Computed values

Calculations on the reaction Na-O + H2O → Na-OH + H-O of one molecule with one Na-O bond in amorphous Na2Si2O5 network (at one 2.23 Å bond picked as typical, with the attacked Na bonded to 5 O, and the leaving O to 1 Si and 3 Na at angles of 97°, 97° and 134° to the bond, in the product) with r2SCAN+rVV10 (remark: a learned potential made the glass; other bonds change too; the attacked bond doesn't fully break) yield a Bader charge on the attacked Na atom of 0.87 e, an atoms-in-molecules (AIM) net charge of the leaving oxygen of -1.46 e, a partial charge (Bader) on the molecule's O of -1.39 e and a net atomic charge of the transferred H from Bader analysis of 0.64 e.